3C-SiC, Li at an interstitial site, in the lowest-energy configuration along its migration path by hybrid DFT (HSE06) (remark: not checked against measurements) => Ω_rel for q = +1 with EF at the valence-band maximum 4.6 Å^3, relaxation volume (charge state +1, electron reservoir at the CBM) 4.2 Å^3
hcp Co, substitutional Mn by DFT (PBEsol) (remark: the same calculation in RPBE missed its lab check) => Ω_rel -0.7 Å^3, slope of the defect formation energy versus biaxial strain in the (001) plane (tensile positive) -7 meV/%, strain coefficient of the formation energy for uniaxial stress along [100], tension positive -2 meV/%